TaVN₂ in P3m1 was studied in PET-OMat-S (machine-learned potential) (remark: doubtful: it relaxed to a cell whose proportions differ from the given one's by over 8%), where its bulk modulus B equals 221 GPa.